Computed values

Nb5Cr (Cmmm, no. 65), neutral antisite Cr on the Nb sublattice (site 3 of 3), supercell of 24 atoms by DFT (r2SCAN) → mean outward shift of the defect site's first shell of neighbours -0.041 Å, largest shift of a host atom 0.083 Å
BaScAuTe3 (P21/m), (001) surface, 9.6 Å film by mBEEF → theoretical smallest direct gap 1.070 eV
HfTi5Ni4Zn2 (I4/mmm, no. 139) by DFT (r2SCAN) → density of states within about 0.4 eV of the Fermi level 1.022 states/eV per atom
In6AlGaSb8 (Amm2, no. 38) by SevenNet-l3i5+D3(BJ) (machine-learned potential) → shear modulus (Hill average) 13.10 GPa, Young's modulus (Hill average) 35.73 GPa, highest zone-centre vibration of the computed cell 291.5 cm⁻¹, energy of mixing from In3GaSb4 and In3AlSb4 in the I-42m structure -0.202 meV/atom, Poisson's ratio (Hill average) 0.363, Vickers hardness (empirical estimate) 1.979 GPa
Ti2VC (P6_3/mmc, no. 194), neutral C monovacancy, supercell of 32 atoms by OFR2 (remark: doubtful: the cells may differ in a second way, such as a distortion that only some of them made, so their differences needn't come from the stated change) → density of states within about 0.4 eV of the Fermi level 1.008 states/eV per atom
Y5Ge3 (P6_3/mcm, no. 193), neutral Xe at an interstitial site, supercell of 32 atoms by BLYP → density of states within about 0.4 eV of the Fermi level 0.708 states/eV per atom
Nb3MoCo8 (P3m1, no. 156), neutral N at an interstitial site, supercell of 36 atoms by DFT (r2SCAN) → density of states within about 0.4 eV of the Fermi level 1.064 states/eV per atom, spin polarisation near the Fermi level -23.33 %, net spin moment of the cell 42.19 μB, largest spin moment on one atom 1.858 μB
β-FeSi2, Si-site Be (site 1 of 2), with 6.25% beryllium by r2SCAN+rVV10 → net spin moment of the cell 2 μB, largest spin moment on one atom 1.266 μB
WMo4S10 (Cm), sheet, 1 layer by HSE06+D3(BJ) (remark: doubtful) → hole mass (harmonic mean over directions) 0.451 m_e
Cd3ZnSTe2Se (Pm) by DFT-PBEsol → mean distance from Te to its 4 nearest neighbours 2.745 Å, mean distance from Se to its 4 nearest neighbours 2.622 Å
BaGa2O4 (Ama2, no. 40) by DD-r2SCANH → theoretical widest gap near the Fermi level 6.376 eV, theoretical gap between filled and empty levels 6.376 eV
In3S4 (P-1, no. 2), S-site Se (5-fold site), 1-in-20 replacement by DFT (LDA) → density of states within about 0.4 eV of the Fermi level 0.203 states/eV per atom
TaSn2 (P3_212, no. 153), Sn-site Ge, 1-in-18 replacement by BEEF-vdW (remark: doubtful: it includes the strain energy of another functional's geometry) → substitution energy -0.2 eV
HfSn3S6Se2 (P3m1, no. 156), neutral S monovacancy (site 2 of 6), relative to the pure elements, supercell of 36 atoms by rev-vdW-DF2 → defect formation energy 1.4 eV
SnGe2 (Cmcm, no. 63) by hybrid DFT (HSE06) → theoretical band gap 0.0 eV
SbAsO3, two-dimensional crystal by HISS → theoretical widest gap near the Fermi level 5.796 eV, theoretical gap between filled and empty levels 5.796 eV
Sr4BiSbBr2 (P21/m) by DFT-PBEsol → theoretical band gap 0.7 eV
Sn3Ge5SeTe7 (P1), Ga substituting for Ge (site 5 of 5), 1 in 10 by PET-OMat-S (machine-learned potential) → substitution energy -0.3 eV
AgCdGaTe3 (Cm, no. 8), (010)-oriented surface, t_film = 8.9 Å by hybrid DFT (HSE06) → ionization potential 5.6 eV
PtBi2 (Pnnm), (010) surface, 10.2 Å film by vdW-DF-cx (remark: doubtful: it includes the strain energy of another functional's geometry) → surface energy 0.9 J/m²
SrPd2Au4 (I4/mmm, no. 139) by r2SCAN+SOC (remark: doubtful: it includes the strain energy of another functional's geometry) → energy of formation -0.5 eV per atom
Zn8CS7 (P6_3mc, no. 186), two widely spaced dopants by DFT (r2SCAN) → shortest distance between the two C atoms 6.164 Å
Pt2PdZn4 (I4/mmm, no. 139), neutral Pd monovacancy, relative to the pure elements, supercell of 28 atoms by DFT (r2SCAN) → defect formation energy 0.8 eV
YPt2Cu (I4/mmm), (100) surface, 10.2 Å film by hybrid DFT (HSE06) → theoretical band gap 0.0 eV